ZnO (10-10) [P63mc] with a Sr2Sn (100) [Pnma] overlayer; r²SCAN+rVV10 with HSE06 band edges; VBO (Sr2Sn relative to ZnO) 2.94 eV; CBO (Sr2Sn relative to ZnO) 0.951 eV
B6P (0001) [R-3m] with an AlInN2 (100) [Pmc21] [wurtzite (11-20)] overlayer, lattice match 2; r²SCAN+rVV10 with HSE06 band edges; VBO (AlInN2 relative to B6P) -0.771 eV; CBO (AlInN2 relative to B6P) -1.46 eV